DFT results

[r2SCAN] La3W2N6 (space group I4/mmm): mean atomic volume = 14.6 Å^3/atom
[r2SCAN+rVV10] Ba2 Cu1 Ni2 (space group R-3m): mean atomic volume = 27.7 Å^3/atom